Crystal; Symmetry; Method; Remark; Mixing enthalpy with respect to R-3 TiAlBr6 and R-3 TiAlCl6 [meV atom⁻¹]
TiAlBrCl5; P1; MACE-MPA-0 (machine-learned potential); doubtful: the cells may differ in a second way, such as a distortion that only some of them made, so their differences needn't come from the stated change; 5.893